Calculated properties

At the PBEsol on r2SCAN geometries level, In(C) in cubic TaC (Fm-3m, No. 225) (remark: not checked against measurements) shows a dissolution energy of In with bulk In and diamond as reference states of 8.14 eV. According to rev-vdW-DF2 on r2SCAN+rVV10 geometries, one Ar atom in Hf2Si2O5N2 glass (at one cell's lowest site, centred 2.55 Å from the nearest atom of the undisturbed glass, closest contact Ar to O 2.77 Å) (remark: not checked against measurements; a learned potential made the glass) has an incorporation energy E_inc (free-gas reference, negative means bound) of 0.96 eV. At the RPBE on r2SCAN geometries level, Cr on Ir's site in IrSi (Pnma) (remark: not checked against measurements) shows a defect formation energy of dissolved Cr, chemical potentials fixed by bulk Cr and bulk Ir of 0.96 eV. According to RPBE on r2SCAN geometries, Sn(Si) in cubic Ni3Si (Pm-3m, No. 221) (remark: not checked against measurements) has a defect formation energy of dissolved Sn, chemical potentials fixed by bulk Sn and bulk Si of 1.46 eV. At the PBEsol on r2SCAN geometries level, interstitially incorporated V in amorphous Si3N4 (charge +1, Fermi level at mid-gap, mean over cells' lowest sites) (remark: not checked against measurements; a learned potential made the glass; the guest binds to a flaw of the glass in some cells; this method may prefer other sites) shows a solution energy relative to bulk V of 1.28 eV and a solution energy relative to a free V atom of -4.70 eV. According to optB86b-vdW on r2SCAN geometries, Ir(Si) in orthorhombic NiSi (Pnma, No. 62) (remark: not checked against measurements) has a defect formation energy of dissolved Ir, chemical potentials fixed by bulk Ir and bulk Si of 2.08 eV. At the RPBE on r2SCAN geometries level, Y(Al) in tetragonal NbAl3 (I4/mmm, No. 139) (the lowest of the inequivalent sites) (remark: not checked against measurements) shows a defect formation energy of dissolved Y, chemical potentials fixed by bulk Y and bulk Al of 1.73 eV. According to r2SCAN meta-GGA, Br trapped at a vacancy of N in orthorhombic MoN (Pnma, No. 62) (Br next to 6 Mo and 8 N, including the vacancy's formation, Br taken from Br2 gas, removed N referred to the pure element) (remark: not checked against measurements; the defect's cell may have distorted, which slightly raises its energy) has an energy of solution ΔE_sol (ZPE not included) of 6.00 eV and a solution energy E_sol including zero-point energy of 6.05 eV. According to HSE06 on r2SCAN geometries, interstitially incorporated Ir in amorphous MgSiO3 (charge +3, Fermi level at mid-gap, mean over cells' lowest sites) (remark: not checked against measurements; a learned potential made the glass) has a solution energy relative to a free Ir atom of -1.37 eV. At the optB86b-vdW on r2SCAN geometries level, Zn on N's site in V2N (P-31m) (the lowest of the inequivalent sites) (remark: not checked against measurements) shows a dissolution energy of Zn with bulk Zn and N2 as reference states of 7.19 eV. According to r2SCAN+rVV10 on r2SCAN geometries, interstitially incorporated Ru in amorphous CaMgSi2O6 (charge +1, Fermi level at mid-gap, mean over cells' lowest sites) (remark: not checked against measurements; a learned potential made the glass) has a solution energy relative to bulk Ru of 3.51 eV and a solution energy relative to a free Ru atom of -3.16 eV. At the PBE0-D3(BJ) on r2SCAN+rVV10 geometries level, one triplet O2 molecule in Y2Si2O7 glass (at one cell's lowest site, centred 2.44 Å from the nearest atom of the undisturbed glass, closest contact O to Y 2.51 Å) (remark: not checked against measurements; a learned potential made the glass; the search can miss sites where the gas takes an electron or reacts) shows an incorporation energy E_inc (free-gas reference, negative means bound) of 0.52 eV. At the r2SCAN+rVV10 on rescaled r2SCAN geometries level, interstitial C in TiN (Fm-3m) (most stable site, C taken from diamond) (remark: not checked against measurements) shows an energy of solution ΔE_sol (ZPE not included) of 5.70 eV. According to PBEsol on r2SCAN geometries, K(Os) in cubic OsAl (Pm-3m, No. 221) (remark: not checked against measurements) has a defect formation energy of dissolved K, chemical potentials fixed by bulk K and bulk Os of 5.20 eV. At the r2SCAN+rVV10 on r2SCAN geometries level, an added lanthanum atom in amorphous SiO2 of normal density made by bond switching (charge +2, Fermi level at mid-gap, mean over cells' lowest sites) (remark: not checked against measurements; the glass is a bond-switching model) shows a solution energy relative to bulk La of -1.05 eV and a solution energy relative to a free La atom of -5.27 eV. According to PBEsol on r2SCAN geometries, Ca(Zr) in cubic ZrN (Fm-3m, No. 225) (rich limits set by the pure elements or spontaneous vacancies, ignoring other compounds) (remark: not checked against measurements) has a defect formation energy of dissolved Ca, Zr-rich chemical potentials, bulk Ca reference of 0.60 eV and a defect formation energy of dissolved Ca, N-rich chemical potentials, bulk Ca reference of -2.37 eV. At the r2SCAN meta-GGA level, Ge(N) in tetragonal Nb4N3 (I4/mmm, No. 139) (the lowest of the inequivalent sites) (remark: not checked against measurements) shows a dissolution energy of Ge with bulk Ge and N2 as reference states of 5.97 eV. According to RPBE on r2SCAN geometries, Ni(C) in hexagonal MoC (P-6m2, No. 187) (remark: not checked against measurements) has a dissolution energy of Ni with bulk Ni and diamond as reference states of 4.60 eV. According to RPBE on r2SCAN geometries, interstitially incorporated P in amorphous TiB2 (relaxed from the largest voids, mean over sites) (remark: not checked against measurements; a learned potential made the glass; the glass settled further at some sites; an estimate, as the glass settled further at some sites) has a solution energy relative to bulk P of -0.02 eV. According to r2SCAN meta-GGA, an extra Sn atom in amorphous W50Si20N30 (relaxed from the largest voids, mean over sites) (remark: not checked against measurements; a learned potential made the glass) has a solution energy relative to bulk Sn of 1.82 eV. At the HSE06 on r2SCAN geometries level, interstitially incorporated Mo in amorphous MgSiO3 (charge +1, Fermi level at mid-gap, mean over cells' lowest sites) (remark: not checked against measurements; a learned potential made the glass; the glass settled further in some cells) shows a solution energy relative to a free Mo atom of -2.55 eV. According to PBEsol on r2SCAN geometries, Zr(Al) in tetragonal Ru2Al3 (I4/mmm, No. 139) (the lowest of the inequivalent sites) (remark: not checked against measurements) has a defect formation energy of dissolved Zr, chemical potentials fixed by bulk Zr and bulk Al of -0.12 eV. At the PBE0-D3(BJ) on r2SCAN+rVV10 geometries level, one HF molecule in amorphous silicon nitride with excess silicon and 13 at.% incorporated H (SiN:H, simulated as Si52N56H16) (at one cell's lowest site, centred 1.1 Å from the nearest atom of the undisturbed glass, closest contact H to N 1.57 Å) (remark: not checked against measurements; the glass is a bond-switching model; for the intact gas, which may also react with the glass) shows an incorporation energy E_inc (free-gas reference, negative means bound) of -0.54 eV. According to r2SCAN+rVV10 on rescaled r2SCAN geometries, interstitial S in TaSi2 (P6222) (most stable site, S taken from S2 gas) (remark: not checked against measurements) has an energy of solution ΔE_sol (ZPE not included) of 4.46 eV and an impurity solution energy after r2SCAN zero-point correction of 4.50 eV. According to RPBE on r2SCAN geometries, Co on Zr's site in ZrC (Fm-3m) (remark: not checked against measurements) has a defect formation energy of dissolved Co, chemical potentials fixed by bulk Co and bulk Zr of 5.43 eV. At the rev-vdW-DF2 on r2SCAN+rVV10 geometries level, one Ar atom in SnO2 glass (at one cell's lowest site, centred 2.71 Å from the nearest atom of the undisturbed glass, closest contact Ar to O 2.81 Å) (remark: not checked against measurements; a learned potential made the glass) shows an incorporation energy E_inc (free-gas reference, negative means bound) of 0.25 eV. According to PBEsol on r2SCAN geometries, Ca(Al) in cubic NiAl (Pm-3m, No. 221) (remark: not checked against measurements) has a defect formation energy of dissolved Ca, chemical potentials fixed by bulk Ca and bulk Al of 2.66 eV. According to DD-PBE0 on r2SCAN geometries, an extra calcium atom in phosphosilicate glass with a 1:8 P-to-Si ratio (charge 0, mean over cells' lowest sites) (remark: not checked against measurements; the glass is a bond-switching model) has a solution energy relative to a free Ca atom of -4.30 eV. According to RPBE on r2SCAN geometries, Co on Nb's site in NbSi2 (P6222) (remark: not checked against measurements) has a defect formation energy of dissolved Co, chemical potentials fixed by bulk Co and bulk Nb of 2.03 eV. According to r2SCAN meta-GGA, interstitially incorporated Sn in amorphous Ni50Ta50 (relaxed from the largest voids, mean over sites) (remark: not checked against measurements; a learned potential made the glass) has a solution energy relative to bulk Sn of 0.76 eV. According to r2SCAN meta-GGA, Sb(Si) in tetragonal MoSi2 (I4/mmm, No. 139) (rich limits set by the pure elements or spontaneous vacancies, ignoring other compounds) (remark: not checked against measurements; may not be converged with the cell's size) has a defect formation energy of dissolved Sb, Mo-rich chemical potentials, bulk Sb reference of 1.58 eV and a defect formation energy of dissolved Sb, Si-rich chemical potentials, bulk Sb reference of 2.29 eV. According to r2SCAN meta-GGA, interstitially incorporated Al in amorphous Ru37Ta37N26 (relaxed from the largest voids, mean over sites) (remark: not checked against measurements; a learned potential made the glass) has a solution energy relative to bulk Al of 0.04 eV.